[PET-MAD-S 1.6 (machine-learned potential)] Pd4Si (space group P4/nmm), +2.4% shear strain between [100] and [001]: E_strain = 1.326 meV atom⁻¹, stress in shear = 1.182 GPa
[SevenNet-0+D3(BJ) (machine-learned potential)] orthorhombic In2Ba2O5, ε_[010] = -2%, uniaxial: E_strain = 1.911 meV atom⁻¹, σ_uniaxial (tensile > 0) = -1.738 GPa
[DFT (PBEsol)] Ti3Pt4Bi4 (space group I-42m), -1% biaxial strain in the (100) plane: E_strain = 1.861 meV atom⁻¹, average in-plane normal stress (+ tensile, − compressive) = -1.264 GPa
[DFT (r2SCAN)] Cu2GeSe3 (space group Cc), under +2.4% shear between [100] and [010]: E_strain = 1.337 meV atom⁻¹, stress in shear = 0.820 GPa